{"formula": "tetragonal calcium bismuth hydride (Ca₂BiH)", "sg": "#129", "xc": "r2SCAN shifted to the HSE06 gap", "static refractive index n(0)": 2.99, "ε_inf": 8.95, "n(589 nm)": 3.71, "long-wavelength Δn": 0.031, "birefringence Δn at 589 nm": 0.195, "direct absorption edge (α = 1 μm⁻¹) [eV]": 1.95}
{"formula": "C8H16N2O4", "sg": "P21/c", "xc": "r2SCAN+rVV10 shifted to the HSE06 gap", "static refractive index n(0)": 1.61, "ε_inf": 2.58, "n(589 nm)": 1.62, "long-wavelength Δn": 0.123, "birefringence Δn at 589 nm": 0.132, "ν_d": 56}
{"formula": "CsRb2PuCl8", "sg": "P2/m", "xc": "r2SCAN+rVV10 shifted to the HSE06 gap", "static refractive index n(0)": 1.66, "ε_inf": 2.77, "n(589 nm)": 1.72, "long-wavelength Δn": 0.151, "birefringence Δn at 589 nm": 0.219, "direct absorption edge (α = 1 μm⁻¹) [eV]": 2.32}
{"formula": "monoclinic Co₂P₂O₇·2H₂O", "sg": "#14", "xc": "r2SCAN+U shifted to the HSE06 gap", "static refractive index n(0)": 1.65, "ε_inf": 2.72, "n(589 nm)": 1.66, "long-wavelength Δn": 0.016, "birefringence Δn at 589 nm": 0.017, "ν_d": 65}
{"formula": "orthorhombic cesium titanium sulfide (CsTiS₂)", "sg": "#40", "xc": "r2SCAN+rVV10 shifted to the HSE06 gap", "static refractive index n(0)": 2.03, "ε_inf": 4.13, "n(589 nm)": 2.18, "long-wavelength Δn": 0.407, "birefringence Δn at 589 nm": 0.545, "direct absorption edge (α = 1 μm⁻¹) [eV]": 2.41}
{"formula": "ErSF", "sg": "P4/nmm", "xc": "r2SCAN shifted to the HSE06 gap", "static refractive index n(0)": 2.31, "ε_inf": 5.35, "n(589 nm)": 2.42, "long-wavelength Δn": 0.189, "birefringence Δn at 589 nm": 0.243, "direct absorption edge (α = 1 μm⁻¹) [eV]": 2.68}
{"formula": "triclinic gold(II) sulfate", "sg": "#2", "xc": "r2SCAN+rVV10 shifted to the HSE06 gap", "static refractive index n(0)": 2.40, "ε_inf": 5.76, "n(589 nm)": 2.16, "long-wavelength Δn": 1.146, "birefringence Δn at 589 nm": 1.042, "direct absorption edge (α = 1 μm⁻¹) [eV]": 1.21}
{"formula": "triclinic C₁₄H₁₆NiO₂P₂Se₄", "sg": "#2", "xc": "r2SCAN+rVV10 shifted to the HSE06 gap", "static refractive index n(0)": 1.92, "ε_inf": 3.70, "n(589 nm)": 1.98, "long-wavelength Δn": 0.167, "birefringence Δn at 589 nm": 0.184, "ν_d": 21}
{"formula": "monoclinic GeP", "sg": "C2/m", "xc": "r2SCAN+rVV10 shifted to the HSE06 gap", "static refractive index n(0)": 3.38, "ε_inf": 11.4, "n(589 nm)": 3.94, "long-wavelength Δn": 0.043, "birefringence Δn at 589 nm": 0.157, "direct absorption edge (α = 1 μm⁻¹) [eV]": 1.63}
{"formula": "tetragonal LaAsOSe₂", "sg": "#129", "xc": "r2SCAN+rVV10 shifted to the HSE06 gap", "static refractive index n(0)": 6.59, "ε_inf": 43.5, "long-wavelength Δn": 4.644, "birefringence Δn at 589 nm": 1.914, "direct absorption edge (α = 1 μm⁻¹) [eV]": 0.52, "calculated blueshift of the absorption onset from the bandgap [eV]": 0.01}
{"formula": "tetragonal sodium calcium europium fluoride (NaCa₂EuF₈)", "sg": "#139", "xc": "r2SCAN shifted to the HSE06 gap", "static refractive index n(0)": 1.43, "ε_inf": 2.05, "n(589 nm)": 1.44, "long-wavelength Δn": 0.005, "birefringence Δn at 589 nm": 0.005, "ν_d": 120}
{"formula": "orthorhombic rubidium magnesium arsenide (Rb₂Mg₅As₄)", "sg": "#63", "xc": "r2SCAN+rVV10 shifted to the HSE06 gap", "static refractive index n(0)": 2.70, "ε_inf": 7.26, "n(589 nm)": 3.10, "long-wavelength Δn": 0.037, "birefringence Δn at 589 nm": 0.056, "direct absorption edge (α = 1 μm⁻¹) [eV]": 2.17}
{"formula": "rhombohedral Ra₂AsI", "sg": "#166", "xc": "r2SCAN+rVV10 shifted to the HSE06 gap", "static refractive index n(0)": 2.36, "ε_inf": 5.58, "n(589 nm)": 2.71, "long-wavelength Δn": 0.017, "birefringence Δn at 589 nm": 0.082, "direct absorption edge (α = 1 μm⁻¹) [eV]": 1.88}
{"formula": "hexagonal rubidium potassium selenide (RbKSe₂)", "sg": "#189", "xc": "r2SCAN+rVV10 shifted to the HSE06 gap", "static refractive index n(0)": 1.91, "ε_inf": 3.63, "n(589 nm)": 1.99, "long-wavelength Δn": 0.384, "birefringence Δn at 589 nm": 0.459, "direct absorption edge (α = 1 μm⁻¹) [eV]": 3.98}
{"formula": "cubic gadolinium copper iron oxide (GdCu₃Fe₄O₁₂)", "sg": "#204", "xc": "r2SCAN+U shifted to the HSE06 gap", "static refractive index n(0)": 2.82, "ε_inf": 7.95, "n(589 nm)": 3.96, "direct absorption edge (α = 1 μm⁻¹) [eV]": 2.09, "calculated blueshift of the absorption onset from the bandgap [eV]": 0.00, "direct absorption edge (α = 10 μm⁻¹) [eV]": 2.22}
{"formula": "trigonal cesium lead manganese bromide (Cs₃PbMn₂Br₉)", "sg": "#164", "xc": "r2SCAN+U+rVV10 shifted to the HSE06 gap", "static refractive index n(0)": 1.94, "ε_inf": 3.76, "n(589 nm)": 2.01, "long-wavelength Δn": 0.005, "birefringence Δn at 589 nm": 0.005, "ν_d": 19}
{"formula": "orthorhombic lithium strontium arsenide (LiSrAs)", "sg": "#62", "xc": "r2SCAN shifted to the HSE06 gap", "static refractive index n(0)": 2.75, "ε_inf": 7.56, "n(589 nm)": 3.23, "long-wavelength Δn": 0.048, "birefringence Δn at 589 nm": 0.155, "direct absorption edge (α = 1 μm⁻¹) [eV]": 2.19}
{"formula": "orthorhombic SrCaMgSbP", "sg": "#36", "xc": "r2SCAN+rVV10 shifted to the HSE06 gap", "static refractive index n(0)": 2.83, "ε_inf": 8.02, "n(589 nm)": 3.35, "long-wavelength Δn": 0.043, "birefringence Δn at 589 nm": 0.195, "direct absorption edge (α = 1 μm⁻¹) [eV]": 1.66}
{"formula": "rhombohedral potassium plutonium selenide (KPuSe₂)", "sg": "#166", "xc": "r2SCAN+rVV10 shifted to the HSE06 gap", "static refractive index n(0)": 2.27, "ε_inf": 5.17, "n(589 nm)": 2.47, "long-wavelength Δn": 0.266, "birefringence Δn at 589 nm": 0.446, "direct absorption edge (α = 1 μm⁻¹) [eV]": 2.39}
{"formula": "K2LiAgCl4", "sg": "Imma", "xc": "r2SCAN+rVV10 shifted to the HSE06 gap", "static refractive index n(0)": 1.69, "ε_inf": 2.86, "n(589 nm)": 1.71, "long-wavelength Δn": 0.015, "birefringence Δn at 589 nm": 0.017, "ν_d": 45}
{"formula": "trigonal CaGeSeO₆", "sg": "#149", "xc": "r2SCAN shifted to the HSE06 gap", "static refractive index n(0)": 1.82, "ε_inf": 3.33, "n(589 nm)": 1.85, "long-wavelength Δn": 0.054, "birefringence Δn at 589 nm": 0.058, "ν_d": 50}
{"formula": "orthorhombic Ba-Ca-Bi compound Ba₂CaBi₂", "sg": "#72", "xc": "r2SCAN+rVV10 shifted to the HSE06 gap", "static refractive index n(0)": 2.96, "ε_inf": 8.76, "n(589 nm)": 3.86, "long-wavelength Δn": 0.121, "birefringence Δn at 589 nm": 0.560, "direct absorption edge (α = 1 μm⁻¹) [eV]": 1.18}
{"formula": "triclinic C₉H₁₃N₅O₃", "sg": "#2", "xc": "r2SCAN+rVV10 shifted to the HSE06 gap", "static refractive index n(0)": 1.72, "ε_inf": 2.96, "n(589 nm)": 1.76, "long-wavelength Δn": 0.374, "birefringence Δn at 589 nm": 0.425, "ν_d": 25}
{"formula": "BaNiRu2O8", "sg": "C2/m", "xc": "r2SCAN+U shifted to the HSE06 gap", "static refractive index n(0)": 2.19, "ε_inf": 4.81, "n(589 nm)": 2.36, "long-wavelength Δn": 0.120, "birefringence Δn at 589 nm": 0.167, "direct absorption edge (α = 1 μm⁻¹) [eV]": 2.48}
{"formula": "orthorhombic gallium chromium selenide (GaCrSe₃)", "sg": "#62", "xc": "r2SCAN shifted to the HSE06 gap", "static refractive index n(0)": 2.76, "ε_inf": 7.62, "n(589 nm)": 3.29, "long-wavelength Δn": 0.099, "birefringence Δn at 589 nm": 0.187, "direct absorption edge (α = 1 μm⁻¹) [eV]": 2.11}
{"formula": "C15H9BrN2O", "sg": "P-1", "xc": "r2SCAN+rVV10 shifted to the HSE06 gap", "static refractive index n(0)": 1.94, "ε_inf": 3.75, "n(589 nm)": 2.08, "long-wavelength Δn": 0.768, "birefringence Δn at 589 nm": 1.019, "direct absorption edge (α = 1 μm⁻¹) [eV]": 2.98}
{"formula": "monoclinic sodium calcium hafnium oxide (Na₂CaHfO₄)", "sg": "#10", "xc": "r2SCAN shifted to the HSE06 gap", "static refractive index n(0)": 1.81, "ε_inf": 3.27, "n(589 nm)": 1.84, "long-wavelength Δn": 0.107, "birefringence Δn at 589 nm": 0.115, "ν_d": 42}
{"formula": "Sr4As2Se", "sg": "Fd-3m", "xc": "r2SCAN+rVV10 shifted to the HSE06 gap", "static refractive index n(0)": 2.29, "ε_inf": 5.23, "n(589 nm)": 2.54, "direct absorption edge (α = 1 μm⁻¹) [eV]": 2.61, "calculated blueshift of the absorption onset from the bandgap [eV]": 1.02, "direct absorption edge (α = 10 μm⁻¹) [eV]": 2.83}
{"formula": "orthorhombic mercury dibromide", "sg": "#36", "xc": "r2SCAN+rVV10 shifted to the HSE06 gap", "static refractive index n(0)": 2.09, "ε_inf": 4.35, "n(589 nm)": 2.17, "long-wavelength Δn": 0.234, "birefringence Δn at 589 nm": 0.264, "ν_d": 18, "experiment": "refractive index 1.879 (at 589 nm, least principal value)"}
{"formula": "monoclinic rubidium calcium tantalum sulfide (RbCaTaS₄)", "sg": "#11", "xc": "r2SCAN+rVV10 shifted to the HSE06 gap", "static refractive index n(0)": 2.16, "ε_inf": 4.66, "n(589 nm)": 2.27, "long-wavelength Δn": 0.075, "birefringence Δn at 589 nm": 0.094, "ν_d": 13}
{"formula": "trigonal palladium rhenium oxide (PdRe₂O₈)", "sg": "#147", "xc": "r2SCAN+rVV10 shifted to the HSE06 gap", "static refractive index n(0)": 2.04, "ε_inf": 4.17, "n(589 nm)": 2.11, "long-wavelength Δn": 0.012, "birefringence Δn at 589 nm": 0.031, "ν_d": 19}
{"formula": "monoclinic K₂UBr₄F₂", "sg": "#12", "xc": "r2SCAN+U shifted to the HSE06 gap", "static refractive index n(0)": 1.70, "ε_inf": 2.89, "n(589 nm)": 1.73, "long-wavelength Δn": 0.111, "birefringence Δn at 589 nm": 0.125, "ν_d": 35}